Pt(111)/a-SiO2/Pt(111), model's 2 Si atoms bonded to two O and two Pt in the amorphous SiO2 in a stack
functional: PBEsol on r2SCAN geometries
remark: atoms' shifts narrowly missed their lab check; one small model of the interface; the stack has a lower, rebuilt form; the shift's zero is unsure by a few tenths of an eV; the frozen core made Si's shifts 12% too large in test molecules
mean initial-state Si 2p binding-energy shift (relative to the mean line 3 to 5.5 Å from the metal in the amorphous SiO2): 0.00 eV
lowest initial-state Si 2p binding-energy shift (relative to the mean line 3 to 5.5 Å from the metal in the amorphous SiO2): -0.02 eV
highest initial-state Si 2p binding-energy shift (relative to the mean line 3 to 5.5 Å from the metal in the amorphous SiO2): 0.02 eV